DFT results

Calculations on a native C interstitial next to a vanadium-for-Si substitution in 4H-SiC (4H polytype, charge +2, spin 1/2, on the quasi-cubic site of Si, about Cs symmetry, nucleus: C with 3 Si at 1.86 to 1.91 Å and 1 V at 1.89 Å, 1.89 Å from the atom with the most spin, mean of 2 alike) with PBEsol on HSE06 geometries yield an A_iso(¹³C) of 0.55 MHz, a dipolar part of the ¹³C hyperfine interaction, (A∥ − A_iso)/2 of 4.59 MHz and a spin density integrated over the atom's Voronoi cell of 0.041 electrons.
With r2SCAN on HSE06 geometries, we obtain for Ag on C's site in C in Fd-3m (charge -2, spin 1/2, about Cs symmetry, nucleus: C with 3 C at 1.47 to 1.49 Å and 1 Ag at 1.90 Å, 3.05 Å from the atom with the most spin, mean of 2 alike) (remark: in a test radical the isotropic part was over 25% off the all-electron value) an A_iso(¹³C) of 8.51 MHz and a dipolar part of the ¹³C hyperfine interaction, (A∥ − A_iso)/2 of 9.21 MHz.